According to r2SCAN meta-GGA, barium chromate(VI) (I4₁/amd, no. 141) has a calculated minimum direct band gap of 2.666 eV. As measured, BaCrO4 (Pnma) has a band gap of 2.6 eV. At the DFT (PBEsol) level, Si_Sb in ordered AlAs₀.₅Sb₀.₅ (C2/m, no. 12) (1/18 substitution) shows a ΔE_sub of 0.60 eV. At the r2SCAN meta-GGA level, ZrTi3Cu2Au6 (I4mm) shows a density ρ of 12.90 g/cm^3, a mean NN distance of 2.745 Å, an a-axis length of 4.820 Å, a unit-cell parameter c of 17.11 Å, an avg. distance from Zr to its 10 NNs of 2.815 Å and an avg. distance from Ti to its 10 NNs of 2.810 Å. At the PET-OMat-S (machine-learned potential) level, In₄MnMgSe₃S₅ (Cm, no. 8) shows a bulk elastic modulus of 57 GPa. According to r2SCAN-L, the (100) surface of Pd₂CaSiP (I4mm, no. 107) (8.2 Å thick film) (remark: doubtful: it includes the strain energy of another functional's geometry) has a surface energy σ of 1.12 J/m². According to DFT (PBEsol), PtLa₃Te₂ (I4/mmm, no. 139) has a heat of formation of -1.34 eV/atom. At the r2SCAN meta-GGA level, the (0001) surface of GaCu₃Au₃ (P6₃/m, no. 176) (11.2 Å thick film) shows a surface energy σ of 0.99 J/m². At the PET-OMAD-S (machine-learned potential) level, Hf₃Y₂La₂ (Amm2, no. 38) shows a heat of formation of 0.17 eV/atom.